With DFT (r2SCAN), we obtain for Pt14IrRh (Amm2) a mean Bader effective charge QB of Rh of 0.29 e, a mean Bader effective charge QB of Ir of 0.12 e and a mean Bader effective charge QB of Pt of -0.03 e. Calculations on WNi12Sn3 (P4/mmm) with DFT (r2SCAN) yield a mean Bader effective charge QB of W of 0.83 e, a mean Bader effective charge QB of Ni of -0.20 e and a mean Bader effective charge QB of Sn of 0.54 e. Calculations on Pt7RhLa2P (Amm2) with DFT (r2SCAN) yield a mean Bader effective charge QB of La of 1.74 e, a mean Bader effective charge QB of Rh of -0.59 e, a mean Bader effective charge QB of Pt of -0.43 e and a mean Bader effective charge QB of P of 0.10 e. With DFT (r2SCAN), we obtain for Pt2SrP (P6_222) a mean Bader effective charge QB of Sr of 1.44 e, a mean Bader effective charge QB of Pt of -0.68 e and a mean Bader effective charge QB of P of -0.09 e. With r2SCAN+U, we obtain for Co3MgLi4O8 (C2/m) a mean Bader effective charge QB of Li of 0.90 e, a mean Bader effective charge QB of Mg of 1.74 e, a mean Bader effective charge QB of Co of 1.53 e and a mean Bader effective charge QB of O of -1.24 e. With DFT (r2SCAN), we obtain for GdPb4Sb3O13 (R3m) a mean Bader effective charge QB of Pb of 1.39 e, a mean Bader effective charge QB of Gd of 2.20 e, a mean Bader effective charge QB of Sb of 3.09 e and a mean Bader effective charge QB of O of -1.31 e. With r2SCAN+rVV10, we obtain for Fr2P3 (Fmmm) a mean Bader effective charge QB of Fr of 0.76 e and a mean Bader effective charge QB of P of -0.51 e. With DFT (r2SCAN), we obtain for CaPd7 (Fm-3m) a mean Bader effective charge QB of Ca of 1.31 e and a mean Bader effective charge QB of Pd of -0.19 e. With DFT (r2SCAN), we obtain for Ni4Sr3Li3N4 (Immm) a mean Bader effective charge QB of Li of 0.86 e, a mean Bader effective charge QB of Sr of 1.42 e, a mean Bader effective charge QB of Ni of -0.11 e and a mean Bader effective charge QB of N of -1.60 e. With DFT (r2SCAN), we obtain for Ag11Sr3 (Immm) a mean Bader effective charge QB of Sr of 1.41 e and a mean Bader effective charge QB of Ag of -0.38 e. Calculations on Pt4IrRh3 (C2/m) with DFT (r2SCAN) yield a mean Bader effective charge QB of Rh of 0.15 e, a mean Bader effective charge QB of Ir of 0.02 e and a mean Bader effective charge QB of Pt of -0.12 e. With DFT (r2SCAN), we obtain for Li4Ba3P4 (Immm) a mean Bader effective charge QB of Li of 0.86 e, a mean Bader effective charge QB of Ba of 1.26 e and a mean Bader effective charge QB of P of -1.81 e. Calculations on Sc4CuGa (Cm) with DFT (r2SCAN) yield a mean Bader effective charge QB of Sc of 1.00 e, a mean Bader effective charge QB of Cu of -2.06 e and a mean Bader effective charge QB of Ga of -1.93 e. With r2SCAN+rVV10, we obtain for Cs3PaTe8 (I-42m) a mean Bader effective charge QB of Cs of 0.79 e, a mean Bader effective charge QB of Pa of 1.85 e and a mean Bader effective charge QB of Te of -0.53 e. Calculations on HfInCuS3 (Cmcm) with DFT (r2SCAN) yield a mean Bader effective charge QB of Cu of 0.45 e, a mean Bader effective charge QB of In of 0.77 e, a mean Bader effective charge QB of Hf of 2.20 e and a mean Bader effective charge QB of S of -1.14 e. With DFT (r2SCAN), we obtain for VBa4N4 (P-1) a mean Bader effective charge QB of Ba of 1.19 e, a mean Bader effective charge QB of V of 1.85 e and a mean Bader effective charge QB of N of -1.66 e.